First-principles data

Within HSE06, LaYCr2O8 (space group I-4m2) is found to have a magnitude of the largest Cr magnetic moment within atomic spheres of 0.80 μB.

calcium fluoride (CaF2) (space group Fm-3m, No. 225) was studied in r²SCAN with spin–orbit coupling, where its valence-band spin splitting equals 0.00 meV, its valence-band spin-splitting strength αv equals 0.00 eV Å, its spin-splitting energy ΔE (CB) equals 0.00 meV and its SOC-induced spin-splitting parameter α (conduction band) equals 0.00 eV Å.

Na3BeAlSi2O8 (space group P21212) was studied in r2SCAN, where its B/G equals 1.55, its compressional wave velocity equals 7.45 km/s, its sound velocity vT (shear mode) equals 4.39 km/s, its Debye-averaged speed of sound equals 4.86 km/s, its θD equals 634 K and its minimum lattice thermal conductivity κ_min equals 1.7 W/m-K.

ScTaFeRu (space group F-43m) was studied in r2SCAN, where its avg. Bader charge (Sc) equals 1.51 e, its avg. Bader charge (Ta) equals 0.91 e, its avg. Bader charge (Fe) equals -0.80 e and its avg. Bader charge (Ru) equals -1.62 e.

Within r²SCAN+rVV10, C20H14S2 (space group P-1) is found to have an avg. Bader charge (C) of -0.06 e, an avg. Bader charge (H) of 0.06 e and an avg. Bader charge (S) of 0.17 e.

Within r2SCAN, TiNi12Si3 (space group P4/mmm, No. 123) is found to have a resistivity × MFP, worst axis of 31.2 ×10⁻¹⁶ Ω m².

C12H12BrP (space group C2/m) was studied in r²SCAN+rVV10, where its principal component of the electric field gradient at the phosphorus site equals -2.80 ×10²¹ V/m², its EFG asymmetry (P) equals 0.34, its principal component of the electric field gradient at the bromine site equals -3.52 ×10²¹ V/m², its EFG asymmetry (Br) equals 0.60, its Br NQCC (absolute value) equals 26.3 MHz and its maximum bromine nuclear quadrupole resonance (NQR) frequency equals 13.9 MHz.

Ca2Zn2Si3 (space group Cmcm, No. 63) was studied in r2SCAN, where its single-crystal elastic constant C11 equals 96.1 GPa, its single-crystal elastic constant C12 equals 35.2 GPa, its single-crystal elastic constant C13 equals 51.9 GPa, its single-crystal elastic constant C22 equals 165 GPa, its single-crystal elastic constant C23 equals 31.8 GPa and its single-crystal elastic constant C33 equals 142 GPa.

thallium gallium telluride (TlGaTe2) (space group I4/mcm, No. 140) was studied in r²SCAN+rVV10, where its single-crystal elastic constant C11 equals 43.7 GPa, its single-crystal elastic constant C12 equals 19.8 GPa, its single-crystal elastic constant C13 equals 16.9 GPa, its single-crystal elastic constant C33 equals 73.2 GPa, its single-crystal elastic constant C44 equals 18.4 GPa and its single-crystal elastic constant C66 equals 15.0 GPa.

ordered Sr0.5Ca0.5NpO4 (space group P2/c, No. 13) was studied in r2SCAN, where its electron DOS effective mass equals 15 m_e, its electron effective density of states (Nc) at 300 K equals 1.4e+21 per cm³, its ΔE to next CB (same spin) equals 0.00 eV, its hole mass equals 12 m_e, its mh* (DOS) equals 14 m_e and its hole effective density of states (Nv) at 300 K equals 1.3e+21 per cm³.

V6GaSb (space group Pm-3, No. 200) was studied in r2SCAN, where its total DOS at the Fermi energy calculated with SOC equals 1.24 per eV per atom.

CaFeRhGe2 (space group I-4m2) was studied in r2SCAN, where its iron 3d occupation number per atom equals 6.7, its barycentre of the filled part of the Fe 3d band referenced to the Fermi energy equals -2.83 eV, its rhodium 4d occupation number per atom equals 8.5, its barycentre of the filled part of the Rh 4d band referenced to the Fermi energy equals -2.92 eV, its germanium 4s occupation number per atom equals 1.5 and its barycentre of the filled part of the Ge 4s band referenced to the Fermi energy equals -9.22 eV.